Q: What does r2SCAN+U give for FeSbO<sub>4</sub> (ferric antimonate) (Cmmm)?
A: The largest atomic moment is 4.03 μB, the magnetisation is 0.00 T and the lead of parallel spins over the best other order is -30 meV per magnetic atom.